Sr2Mg7As6 [R-3, No. 148] / DFT (r2SCAN) / computed bandgap: 1.85 eV